DFT results

PBEsol run on zinc-blende Ge0.5Si0.5 (F-43m), gallium incorporated on the germanium sublattice, ordered model, charge -1 finished: Ga self-force constant (same in all directions) = 10.6 eV/Å²
HSE06 run on interstitial H in amorphous InGaZnO4 (cooled at 270 K/ps), 168-atom sample no. 2 (remark: a learned potential made the glass; not checked against measurements; the RPA puts such levels lower in energy) finished: E_CBM − ε(+1/-1) for the lowest-energy site at each q (hydride only at q = -1) = -0.84 eV, depth of the thermodynamic transition level ε(+1/-1) below the CBM, using the most stable site for each charge = -0.47 eV
ωB97M-V//PBE0-D3(BJ) run on gaseous HfMe (remark: spin-orbit coupling is treated only roughly) finished: spin multiplicity 2S+1 of the electronic ground state = 2
HSE06 + Boltzmann transport with a constant mean free path run on Ba3Al2Ge2 (Immm), r2SCAN structure, axes a < b < c (remark: not checked against measurements) finished: three-axis average of the transverse orbital MR at a field-mean free path product of 100 T nm = 0.98 %, three-axis average of the transverse orbital MR at a field-mean free path product of 1000 T nm = 43 %, orbital Δρ∥/ρ0 averaged over three axes at Bℓ = 100 T·nm = 0.30 %, orbital Δρ∥/ρ0 averaged over three axes at Bℓ = 1000 T·nm = 5.1 %
PBEsol ΔSCF on r2SCAN+rVV10 geometries run on hydroxylated monoclinic HfO2(-111), with 2.3 terminal OH and 2.3 bridging OH per nm², Cl atom (bonded to Cl; accepting an H bond from O) of intact adsorbed Cl2, coverage 0.76 per nm² (remark: its lab check passed, but had no case like this; less sure, as electrons probably drifted into a level that the hole pulls down) finished: EB(Cl 2p3/2) (adsorbate-free surface E_vac = 0, calibrated to one experimental line) = 204.54 eV
ωB97M-V/SMD//B3LYP-D4 with 12 explicit outer waters run on [MoO3(OH)]⁻ = [MoO4]²⁻ + H⁺ (aqueous) (remark: this method missed its lab check; the method's mean absolute error on like measurements is 1.6 log units) finished: pKa (25 °C) = 5.1, ΔrG⦵(25 °C) = 29.2 kJ mol⁻¹
PBEsol on r2SCAN geometries run on an extra Sb atom in amorphous Al2O3, mean over cells' lowest sites (remark: not checked against measurements; a learned potential made the glass; charge or spin leaves the guest in some cells; an electronic state is unsure; inside a band) finished: (3+/4+) defect level above the top of the valence band = -0.53 eV
PBEsol with a finer k-mesh on r2SCAN+rVV10 geometries run on shorted metal-ferroelectric-metal structure of Pca2_1 Hf0.5Zr0.5O2(001) with Mo(110) as top and bottom electrodes, 8 cation planes thick, ordered alloy, bcc Mo strained to fit the film, abrupt single-domain model, polarization counted from cubic fluorite, with Nb in place of all the outermost cations and 1/2 O added for each outermost cation at its top interface, polarized away from the top interface (remark: the same calculation in HSE06 missed its lab check) finished: Schottky barrier for electrons ΦBn (P away from the contact) = 1.80 eV, n-type Schottky barrier with polarisation pointing towards the interface = 1.24 eV, EF − EV at the interface that the polarisation points away from = 2.24 eV, hole barrier height for polarization directed toward the interface = 2.80 eV
HSE06 on r2SCAN geometries run on amorphous indium zinc oxide with an atomic In:Zn ratio of 1:1, O atom (bonded to 3 In and 1 Zn at 2.01 to 2.38 Å), defect-free, quenched sample 2 (remark: such values missed their lab check; a learned potential made the glass) finished: ¹⁷O C_Q = -4.20 MHz
ωB97M-V/SMD//B3LYP-D4 run on the second intermediate in the aqueous cleavage of the Si-N bond of SiH2(NH2)-NHSiH3 (a cluster model of hydrogen-rich nitride or polysilazane) by water (helped by H3PO4), 3 further explicit waters, etchant at 1 mol/L, associative path; at this point: adduct finished: Si-N Wiberg bond order (bond to the leaving group) = 0.43, IAO partial charge of the central Si = 1.27 e, IAO charge on the leaving N = -0.95 e, Wiberg index of the Si–O bond just formed = 0.67
r2SCAN+rVV10 run on isolated Mo adatom on Co(0001) whose top layer contains W at a fraction of 1/4 (remark: this method missed its lab check on metal adatoms; the added element's arrangement is assumed) finished: Eb of the adatom relative to the free atom (negative = bound) = -4.068 eV
r2SCAN+rVV10 on r2SCAN geometries run on extra Cu atom in OSG (SiCOH) in which one quarter of the bridges are CH2, charge +1, Fermi level at mid-gap, mean over cells' lowest sites (remark: not checked against measurements; the glass is a bond-switching model) finished: E_sol (ref. bulk Cu) = 2.45 eV, solution energy with a gas-phase Cu atom as reference = -1.69 eV
r²SCAN run on cubic GaAs, gold interstitial finished: nearest-neighbor Au-Ga distance (charge state +1) = 2.51 Å, nearest-neighbor Au-As distance (charge state -1) = 2.39 Å
PBEsol on HSE06 geometries run on diamond cubic Si (Fd-3m), N on Si's site next to Zn on Si's site, charge 0, spin 1/2, about Cs symmetry, nucleus: Zn with 3 Si at 2.39 to 2.48 Å and 1 N at 2.40 Å, part of the defect, 2.48 Å from the atom with the most spin (remark: the isotropic part lacks core polarization) finished: ⁶⁷Zn Fermi contact parameter a = -6.01 MHz, axial hyperfine parameter b(⁶⁷Zn) (where A∥ = a + 2b) = 6.35 MHz
r2SCAN+rVV10 with PBEsol's Born charges and ε∞ run on rutile-phase TiO2 containing 2 Y in place of Ti and 1 vacant O site per 8 formula units, lowest arrangement found, (001) film at -2% biaxial strain, space group Imm2, the ideal rutile cell's axes a ≤ b, single domain at 0 K and fixed strain (remark: this method missed its lab check; undoped rutile TiO2 comes out much too soft) finished: min. principal dielectric constant (static) = 13.9, middle eigenvalue of the static dielectric tensor = 55.1, largest principal component of the total (electronic + ionic) static dielectric tensor = 61.0
RPBE at r2SCAN's lattice run on quartz (SiO2) (P3_221), boron–phosphorus defect pair (B_Si–P_Si), charge +1, C1 symmetry finished: mean separation of the defect's phosphorus atom from 4 neighbouring oxygen atoms = 1.553 Å, mean separation of the defect's boron atom from 3 neighbouring oxygen atoms = 1.453 Å
r2SCAN on r2SCAN+rVV10 geometries run on pristine Mo(110), intact adsorbed acetone, coverage 0.89 per nm² finished: work function after adsorption = 4.08 eV
r2SCAN-D4//PBE0-D3(BJ) run on gas-phase reaction Ti(NEtMe)4 → TiH(NEtMe)3 + MeN=CHMe (remark: not checked against measurements) finished: molar enthalpy of reaction, Δ_rH_m, at 298 K = 173.7 kJ mol⁻¹
HSE06 band edges on the r2SCAN+rVV10 line-up run on short-circuited TiC(111)/AlN(0001)/TiC(111) capacitor with a wurtzite film and C-terminated electrodes, 8 cation planes thick, rock-salt TiC strained to fit the film, abrupt single-domain model (remark: this method missed its lab check) finished: Schottky barrier for electrons ΦBn (P away from the contact) = 1.45 eV, n-type Schottky barrier with polarisation pointing towards the interface = 4.17 eV, EF − EV at the interface that the polarisation points away from = 4.28 eV, hole barrier height for polarization directed toward the interface = 1.57 eV
rev-vdW-DF2 run on CH3C(CH2)CC(CH2)CH3* → CH3C(CH)CC(CH2)CH3* + H* on Ru(10-11) finished: C–H distance in the transition state, breaking bond = 1.58 Å, magnitude of the TS imaginary frequency with the slab atoms held fixed = 833 cm⁻¹, net Bader charge of the adsorbate at the transition state = -0.76 e, zero-point energy correction to the forward activation energy = -0.11 eV
r2SCAN ΔSCF on r2SCAN+rVV10 geometries run on AlN(10-10), with one NH2 on each top Al and one H on each top N, S atom (in SH, which has no bond to the surface; bonded to H; accepting 5 H bonds from N) of reacted H2S (split into SH (with no bond to the surface) and H (on N)), coverage 1.08 per nm² (remark: not checked against measurements; other products may be lower) finished: S 2p3/2 core-level shift with respect to S bound to 2 H atoms in gaseous H2S = -5.42 eV, S 2p3/2 initial-state shift vs. S bound to 2 H in H2S(g) = -3.10 eV, final-state contribution to the S 2p3/2 core-level shift relative to S bonded to 2 H in gas-phase H2S = -2.32 eV
rev-vdW-DF2 run on Ge substituting for one Co atom at a depth of 4.3 Å in Co/Si-terminated CoSi(100) finished: Δz of Ge from the topmost clean-surface atoms (positive outward) = -4.31 Å, deviation of the germanium atom from the regular lattice position = 0.05 Å, distance between Ge and the closest Si atom = 2.51 Å, distance between Ge and the closest Co atom = 2.54 Å, net Bader charge of Ge = 0.02 e, Δr_max (host atoms) = 0.26 Å
PBE0-D3(BJ) run on gaseous InF finished: dipole moment μ = 3.24 D, highest occupied molecular orbital (HOMO) energy = -7.55 eV, computed HOMO–LUMO gap = 5.92 eV, zero-point energy (ZPE) = 3.1 kJ mol⁻¹, standard absolute molar entropy, 298 K = 236 J/(mol K), harmonic wavenumber of the strongest infrared band = 525 cm⁻¹
a collision-limit estimate on PBE0-D3(BJ) run on gas-phase reaction LaH3 → LaH2 + H (remark: not checked against measurements) finished: log10 of the upper-bound first-order rate constant (s⁻¹) in the high-pressure limit at 200 °C = -14.4, log10 of the upper-bound first-order rate constant (s⁻¹) in the high-pressure limit at 300 °C = -9.1, log10 of the upper-bound first-order rate constant (s⁻¹) in the high-pressure limit at 400 °C = -5.3